Relaxed structures from a DFT study of interstitial Al at the Si core of the 90° Shockley partial in SiC (F-43m)

They can include metastable forms and reference structures, such as a clean host or a free molecule. Learned potentials proposed many of the starting structures, and made any amorphous part.

The defect in the dipole's cell (AlC288Si288, charge +2, net moment 1 μB), relaxed in r2SCAN:
577
Lattice="15.0888 -15.1411 0.0158 16.9147 15.1411 -0.0209 0 0 12.3218" pbc="T T T"
Si 19.141 -9.739 0.01
C 8.444 -7.887 0.017
C 13.823 -7.885 0.008
C 19.137 -7.871 0.011
Si 10.245 -7.257 0.01
Si 15.606 -7.256 0.009
Si 20.906 -7.257 0.018
C 10.28 -5.35 0.006
C 15.646 -5.365 0.009
C 20.93 -5.387 0.017
Si 22.701 -4.788 0.031
Si 6.591 -4.718 0.007
Si 12.096 -4.728 0.009
Si 17.434 -4.736 0.009
C 22.754 -2.906 0.029
C 27.843 -2.919 0.007
C 12.208 -2.831 0.011
C 17.543 -2.848 0.004
Si 8.302 -2.19 0.014
Si 14.05 -2.203 0.01
C 14.326 -0.318 0.015
Si 16.12 0.322 0
Si 6.041 0.361 0.018
C 16.292 2.21 0.006
C 27.265 2.154 0.003
C 5.878 2.259 -0.003
C 11.091 2.362 0.015
Si 18.095 2.842 0
Si 12.85 2.91 0.013
Si 7.585 2.955 -0.005
C 18.16 4.731 0.005
C 23.551 4.678 0.029
C 7.58 4.8 0.007
C 12.878 4.77 0.016
Si 25.352 5.324 0.005
Si 9.349 5.4 0.009
Si 14.644 5.383 0.01
Si 19.956 5.351 0.007
C 9.343 7.245 0.011
C 19.967 7.249 0.003
C 14.641 7.257 0.011
Si 11.109 7.857 0.029
Si 16.406 7.889 0.003
Si 21.755 7.878 0.006
C 16.364 9.774 -0.004
C 21.725 9.78 -0.006
Si 12.828 10.356 0.008
Si 18.127 10.407 -0.01
C 7.727 -0.381 0.112
Si 10.969 0.517 0.097
Si 23.547 2.752 0.066
C 11.082 9.715 0.053
Si 24.523 -2.326 0.173
C 25.056 -0.504 0.606
C 26.587 -0.496 1.314
Si 8.781 0.483 1.282
C 13.047 -12.938 1.54
Si 14.803 -12.297 1.542
C 14.735 -10.408 1.546
C 20.027 -10.364 1.541
Si 16.498 -9.77 1.547
C 16.49 -7.885 1.549
C 7.55 -5.306 1.546
Si 9.374 -4.694 1.523
C 20.152 -2.874 1.546
C 3.811 -2.823 1.548
C 9.423 -2.772 1.479
Si 5.585 -2.15 1.547
Si 11.342 -2.169 1.529
Si 16.709 -2.207 1.544
C 22.175 -0.386 1.493
C 16.96 -0.322 1.53
Si 3.422 0.341 1.535
Si 18.78 0.308 1.502
Si 30.165 0.309 1.498
C 3.248 2.23 1.527
C 18.972 2.196 1.532
C 8.467 2.306 1.524
Si 20.805 2.801 1.536
Si 4.963 2.914 1.513
Si 15.445 2.852 1.547
Si 10.222 2.955 1.55
C 15.503 4.736 1.549
C 20.851 4.706 1.545
C 26.244 4.662 1.539
Si 6.691 5.403 1.537
Si 17.285 5.367 1.545
C 22.668 7.248 1.549
C 17.293 7.257 1.544
Si 19.073 7.886 1.541
C 19.037 9.782 1.534
Si 15.462 10.393 1.536
Si 20.814 10.421 1.532
C 15.367 12.278 1.519
Si 17.102 12.927 1.513
C 16.882 14.819 1.493
Si 11.13 -9.812 1.553
C 11.133 -7.896 1.553
C 21.778 -7.888 1.561
Si 12.93 -7.261 1.551
Si 23.547 -7.291 1.564
Si 7.545 -7.242 1.559
Si 18.258 -7.25 1.551
C 12.971 -5.359 1.553
C 18.293 -5.371 1.55
C 23.542 -5.449 1.568
Si 20.068 -4.756 1.555
Si 25.292 -4.838 1.631
Si 14.777 -4.736 1.551
C 14.89 -2.842 1.552
Si 21.927 -2.275 1.559
Si 26.963 -2.331 1.555
C 5.231 -0.263 1.556
C 11.746 -0.293 1.574
Si 13.52 0.331 1.553
C 13.66 2.22 1.55
Si 26.267 2.723 1.551
C 10.226 4.795 1.555
Si 22.658 5.323 1.568
Si 12.001 5.386 1.555
C 11.991 7.243 1.565
Si 13.753 7.875 1.552
C 13.713 9.748 1.551
C 25.262 -2.998 1.718
C 24.386 2.103 1.657
Si 23.923 0.229 1.871
C 9.178 -0.308 2.912
Si 8.612 -2.145 3.037
C 29.27 -0.34 3
Si 21.349 0.266 3.023
Si 27.395 0.261 2.959
Si 7.564 2.933 3.046
C 15.7 -12.928 3.081
Si 17.441 -12.282 3.082
C 12.049 -10.426 3.089
C 17.387 -10.401 3.087
Si 13.829 -9.785 3.087
Si 19.136 -9.755 3.087
C 8.444 -7.889 3.097
C 13.823 -7.889 3.09
C 19.129 -7.888 3.092
Si 15.606 -7.258 3.09
Si 20.892 -7.273 3.096
Si 10.239 -7.245 3.09
C 15.648 -5.368 3.091
C 20.904 -5.421 3.096
C 10.263 -5.317 3.083
Si 22.67 -4.848 3.101
Si 12.086 -4.716 3.09
Si 17.434 -4.737 3.09
Si 6.65 -4.648 3.087
C 22.677 -3.024 3.095
C 17.54 -2.851 3.087
C 27.845 -2.908 3.102
C 12.174 -2.811 3.094
C 6.644 -2.659 3.076
Si 2.846 -2.204 3.074
Si 14.04 -2.198 3.091
Si 19.332 -2.226 3.084
C 2.576 -0.311 3.056
C 14.321 -0.312 3.097
C 19.555 -0.339 3.062
Si 0.788 0.32 3.053
Si 16.131 0.322 3.081
Si 10.92 0.353 3.1
Si 5.906 0.498 3.112
C 11.032 2.239 3.082
C 16.3 2.21 3.082
C 21.665 2.153 3.099
C 27.24 2.16 3.063
C 5.809 2.356 3.071
Si 18.102 2.84 3.077
Si 29.026 2.815 3.057
Si 12.817 2.862 3.087
C 12.854 4.735 3.094
C 18.167 4.733 3.082
C 23.549 4.678 3.129
C 7.589 4.776 3.083
Si 25.353 5.321 3.087
Si 9.349 5.401 3.088
Si 14.631 5.365 3.088
Si 19.964 5.355 3.084
C 9.338 7.246 3.095
C 14.631 7.243 3.09
C 19.98 7.262 3.08
Si 11.11 7.848 3.109
Si 16.399 7.88 3.083
Si 21.773 7.899 3.084
C 11.089 9.695 3.135
C 16.356 9.766 3.077
C 21.761 9.828 3.072
Si 12.826 10.356 3.097
Si 18.118 10.4 3.071
C 18.013 12.289 3.057
Si 14.459 12.913 3.051
Si 23.537 2.753 3.187
Si 24.358 -2.351 3.271
C 23.847 -0.518 3.734
Si 7.998 0.433 4.039
C 22.31 -0.506 4.409
C 26.732 -0.385 4.546
C 13.028 -12.942 4.618
Si 14.792 -12.301 4.621
C 14.729 -10.411 4.628
C 20.022 -10.364 4.639
Si 11.148 -9.787 4.632
Si 16.493 -9.772 4.628
C 11.141 -7.877 4.63
C 16.486 -7.888 4.631
C 21.779 -7.889 4.638
Si 12.935 -7.253 4.63
Si 18.254 -7.253 4.631
Si 23.548 -7.286 4.65
Si 7.545 -7.239 4.636
C 12.973 -5.353 4.629
C 18.288 -5.378 4.632
C 7.55 -5.3 4.631
Si 20.061 -4.769 4.633
Si 9.37 -4.68 4.632
Si 14.778 -4.733 4.63
C 20.139 -2.897 4.628
C 3.796 -2.834 4.61
C 14.889 -2.841 4.63
C 9.416 -2.743 4.636
Si 21.91 -2.332 4.617
Si 26.957 -2.276 4.633
Si 5.559 -2.154 4.602
Si 16.707 -2.206 4.627
C 5.108 -0.278 4.596
C 16.946 -0.32 4.625
Si 3.36 0.334 4.604
Si 13.504 0.337 4.633
Si 18.754 0.313 4.607
Si 30.133 0.305 4.561
C 3.231 2.229 4.61
C 13.659 2.222 4.629
C 18.957 2.202 4.622
Si 20.784 2.817 4.624
Si 26.338 2.803 4.636
Si 4.941 2.917 4.61
Si 10.233 2.915 4.611
Si 15.448 2.851 4.622
C 15.502 4.735 4.627
C 20.845 4.717 4.629
C 26.28 4.708 4.622
C 10.216 4.762 4.625
Si 22.652 5.336 4.649
Si 6.687 5.401 4.612
Si 11.997 5.375 4.635
Si 17.286 5.365 4.623
C 11.986 7.232 4.646
C 17.292 7.254 4.622
C 22.666 7.256 4.63
Si 13.751 7.867 4.632
Si 19.072 7.882 4.62
C 13.713 9.737 4.63
C 19.034 9.777 4.611
Si 15.458 10.392 4.616
Si 20.809 10.415 4.609
C 15.36 12.28 4.599
Si 17.095 12.926 4.593
C 16.859 14.819 4.565
C 23.544 -5.436 4.654
Si 25.301 -4.829 4.689
C 25.277 -2.98 4.743
Si 11.321 -2.17 4.65
C 11.674 -0.284 4.655
C 24.558 2.138 4.742
C 8.463 2.218 4.657
Si 24.988 0.256 4.954
C 7.697 -0.365 5.715
Si 8.306 -2.162 6.089
C 2.562 -0.316 6.145
C 19.642 -0.342 6.107
C 29.354 -0.344 6.122
Si 0.771 0.317 6.14
Si 5.955 0.348 6.087
Si 21.521 0.256 6.052
Si 27.562 0.26 6.081
C 5.839 2.25 6.14
C 21.696 2.154 6.141
Si 7.506 2.965 6.13
C 18.018 12.291 6.138
Si 14.464 12.903 6.141
C 15.693 -12.929 6.161
Si 17.433 -12.281 6.162
C 12.052 -10.418 6.172
C 17.387 -10.398 6.169
Si 13.831 -9.78 6.171
Si 19.134 -9.737 6.169
C 8.444 -7.883 6.178
C 13.823 -7.884 6.172
C 19.135 -7.871 6.172
Si 15.606 -7.256 6.172
Si 20.903 -7.256 6.176
Si 10.241 -7.245 6.171
C 15.646 -5.365 6.172
C 20.929 -5.388 6.177
C 10.272 -5.325 6.164
Si 22.701 -4.789 6.191
Si 6.593 -4.708 6.168
Si 12.093 -4.72 6.17
Si 17.434 -4.736 6.171
C 22.754 -2.907 6.19
C 27.841 -2.922 6.169
C 6.509 -2.812 6.155
C 12.197 -2.822 6.172
C 17.543 -2.848 6.167
Si 2.854 -2.205 6.155
Si 14.044 -2.201 6.171
Si 19.343 -2.223 6.159
C 14.308 -0.313 6.172
Si 16.114 0.323 6.16
Si 11.057 0.504 6.202
C 16.29 2.211 6.166
C 27.265 2.154 6.166
C 11.113 2.361 6.172
Si 18.094 2.842 6.161
Si 23.548 2.753 6.227
Si 29.037 2.826 6.152
Si 12.871 2.918 6.172
C 18.16 4.732 6.165
C 23.552 4.68 6.19
C 7.581 4.783 6.158
C 12.879 4.772 6.175
Si 25.353 5.327 6.165
Si 9.354 5.385 6.165
Si 14.646 5.384 6.17
Si 19.957 5.352 6.168
C 9.34 7.23 6.171
C 19.968 7.25 6.163
C 14.639 7.255 6.172
Si 11.106 7.85 6.189
Si 16.405 7.887 6.163
Si 21.756 7.881 6.166
C 11.08 9.708 6.214
C 16.36 9.771 6.157
C 21.726 9.784 6.152
Si 12.826 10.352 6.169
Si 18.122 10.402 6.151
Si 24.523 -2.327 6.334
Si 8.863 0.813 6.347
C 25.056 -0.504 6.767
C 26.587 -0.497 7.476
C 9.393 -2.703 7.635
C 13.047 -12.938 7.705
Si 14.803 -12.297 7.706
C 14.735 -10.408 7.71
C 20.024 -10.367 7.698
Si 11.13 -9.808 7.714
Si 16.498 -9.771 7.711
C 11.131 -7.887 7.712
C 16.49 -7.886 7.711
C 21.777 -7.89 7.714
Si 12.929 -7.257 7.713
Si 18.258 -7.251 7.714
Si 23.547 -7.294 7.723
Si 7.546 -7.238 7.719
C 23.542 -5.451 7.727
C 12.967 -5.353 7.714
C 18.293 -5.372 7.712
C 7.549 -5.299 7.705
Si 20.068 -4.756 7.715
Si 9.361 -4.662 7.68
Si 14.775 -4.733 7.713
C 20.153 -2.874 7.707
C 3.808 -2.827 7.705
C 14.885 -2.839 7.714
Si 21.927 -2.275 7.719
Si 26.963 -2.332 7.717
Si 5.581 -2.163 7.702
Si 11.321 -2.155 7.688
Si 16.706 -2.207 7.706
C 22.175 -0.386 7.653
C 5.201 -0.28 7.653
C 11.713 -0.281 7.727
C 16.951 -0.321 7.691
Si 3.4 0.333 7.664
Si 13.513 0.337 7.72
Si 18.776 0.309 7.663
Si 30.163 0.308 7.667
C 3.24 2.225 7.681
C 8.461 2.247 7.654
C 13.66 2.224 7.716
C 18.97 2.197 7.694
Si 26.267 2.724 7.712
Si 20.804 2.802 7.697
Si 4.947 2.915 7.677
Si 10.259 2.938 7.73
Si 15.447 2.853 7.71
C 15.503 4.737 7.71
C 20.852 4.707 7.706
C 26.244 4.664 7.7
C 10.218 4.775 7.717
Si 22.658 5.325 7.729
Si 6.685 5.404 7.698
Si 12.002 5.381 7.718
Si 17.285 5.368 7.706
C 11.987 7.237 7.726
C 17.293 7.257 7.704
C 22.669 7.251 7.709
Si 13.752 7.872 7.714
Si 19.073 7.886 7.701
C 13.711 9.745 7.713
C 19.036 9.781 7.694
Si 15.461 10.392 7.698
Si 20.813 10.418 7.691
C 15.366 12.277 7.682
Si 17.101 12.926 7.678
C 16.879 14.818 7.67
Si 25.292 -4.84 7.792
C 24.386 2.104 7.818
C 25.262 -2.999 7.879
Si 23.923 0.229 8.032
Si 8.051 0.515 8.489
Si 27.396 0.262 9.122
C 15.709 -12.929 9.245
Si 17.45 -12.286 9.247
C 12.049 -10.425 9.249
C 17.393 -10.404 9.25
Si 13.83 -9.784 9.249
C 13.823 -7.888 9.25
Si 10.236 -7.236 9.248
C 10.255 -5.3 9.242
Si 6.652 -4.651 9.249
C 17.54 -2.851 9.247
C 6.649 -2.665 9.24
Si 2.861 -2.204 9.239
Si 19.332 -2.227 9.244
C 2.622 -0.308 9.228
C 19.554 -0.339 9.222
C 29.271 -0.34 9.166
Si 0.81 0.321 9.223
Si 16.124 0.324 9.244
Si 21.348 0.265 9.183
Si 5.911 0.499 9.183
C 16.298 2.211 9.246
C 27.241 2.16 9.224
C 5.809 2.356 9.225
Si 18.102 2.84 9.239
Si 29.027 2.816 9.219
C 18.166 4.734 9.243
C 7.585 4.795 9.229
Si 25.353 5.323 9.247
Si 19.964 5.356 9.246
C 19.98 7.263 9.241
Si 16.401 7.882 9.244
Si 21.774 7.899 9.246
C 16.36 9.769 9.238
C 21.763 9.829 9.233
Si 18.122 10.403 9.232
C 18.023 12.294 9.219
Si 14.461 12.914 9.214
Si 19.141 -9.758 9.253
C 8.443 -7.887 9.257
C 19.132 -7.891 9.253
Si 15.606 -7.258 9.251
Si 20.893 -7.274 9.256
C 15.647 -5.368 9.251
C 20.905 -5.422 9.255
Si 22.671 -4.848 9.261
Si 12.08 -4.707 9.251
Si 17.434 -4.737 9.251
C 22.677 -3.024 9.255
C 27.846 -2.907 9.264
C 12.161 -2.799 9.255
Si 8.614 -2.153 9.261
Si 14.032 -2.195 9.253
C 14.306 -0.309 9.263
Si 10.932 0.351 9.28
C 11.03 2.24 9.263
C 21.664 2.153 9.26
Si 23.537 2.754 9.347
Si 12.819 2.863 9.259
Si 7.551 2.964 9.294
C 12.855 4.737 9.257
C 23.549 4.679 9.29
Si 9.352 5.406 9.256
Si 14.633 5.367 9.251
C 9.34 7.249 9.253
C 14.633 7.244 9.251
Si 11.112 7.85 9.272
C 11.09 9.697 9.295
Si 12.827 10.358 9.259
Si 24.358 -2.35 9.431
C 9.239 -0.369 9.415
C 23.846 -0.518 9.894
C 22.309 -0.507 10.569
C 26.73 -0.384 10.707
Si 30.142 0.307 10.723
C 16.879 14.821 10.729
C 13.034 -12.941 10.779
Si 14.799 -12.301 10.783
C 14.732 -10.411 10.789
C 20.032 -10.366 10.802
Si 11.148 -9.786 10.79
Si 16.497 -9.774 10.79
C 11.141 -7.877 10.786
C 16.488 -7.889 10.791
C 21.781 -7.883 10.797
Si 12.934 -7.252 10.788
Si 18.256 -7.255 10.792
Si 23.55 -7.281 10.811
Si 7.544 -7.243 10.798
C 12.972 -5.352 10.786
C 18.289 -5.379 10.792
C 23.545 -5.432 10.813
C 7.549 -5.309 10.793
Si 20.062 -4.77 10.793
Si 9.369 -4.692 10.811
Si 14.777 -4.733 10.789
C 20.139 -2.898 10.788
C 3.817 -2.822 10.774
C 9.41 -2.772 10.846
C 14.888 -2.842 10.787
Si 21.91 -2.332 10.777
Si 26.958 -2.274 10.794
Si 5.594 -2.16 10.768
Si 11.32 -2.166 10.827
Si 16.706 -2.206 10.786
C 5.282 -0.265 10.756
C 16.946 -0.321 10.783
Si 3.448 0.341 10.766
Si 13.498 0.338 10.818
Si 18.754 0.313 10.767
C 3.256 2.228 10.774
C 13.658 2.223 10.796
C 18.957 2.202 10.782
C 8.459 2.376 10.788
Si 20.784 2.816 10.785
Si 26.338 2.803 10.797
Si 4.968 2.912 10.796
Si 15.446 2.851 10.787
Si 10.215 2.953 10.794
C 15.503 4.736 10.789
C 20.844 4.717 10.79
C 26.279 4.708 10.782
C 10.232 4.796 10.789
Si 22.651 5.335 10.811
Si 6.695 5.406 10.79
Si 12.003 5.388 10.8
Si 17.286 5.366 10.784
C 11.994 7.244 10.808
C 17.294 7.256 10.783
C 22.665 7.254 10.791
Si 13.756 7.873 10.794
Si 19.074 7.885 10.781
C 13.718 9.743 10.792
C 19.039 9.782 10.772
Si 15.463 10.396 10.777
Si 20.817 10.42 10.771
C 15.367 12.284 10.76
Si 17.104 12.929 10.755
Si 25.302 -4.826 10.85
C 25.277 -2.978 10.904
C 11.683 -0.275 10.853
C 24.558 2.138 10.902
Al 8.683 0.471 11.042
Si 24.987 0.256 11.115
Si 21.521 0.256 12.212
Si 27.562 0.26 12.239
C 15.705 -12.928 12.322
Si 17.447 -12.283 12.326
C 12.052 -10.418 12.331
C 17.393 -10.399 12.329
Si 13.832 -9.78 12.33
C 6.506 -2.831 12.319
Si 2.872 -2.202 12.318
Si 19.343 -2.224 12.319
C 2.627 -0.311 12.303
C 19.643 -0.343 12.266
C 29.354 -0.343 12.278
Si 0.804 0.32 12.297
C 21.696 2.154 12.301
Si 29.038 2.827 12.311
C 18.029 12.298 12.298
Si 14.466 12.906 12.3
